DFT results

Calculations on the Cu-S complex formed by replacing two Mo atoms with one Cu and one S in Mo [Im-3m, No. 229] (108-site supercell, pair separation 4.59 Å, lattice-site separation 4.46 Å, 2 common host neighbors) with r2SCAN yield a shortest S-Mo distance of 2.60 Å and a displacement of S off the lattice site of 0.15 Å.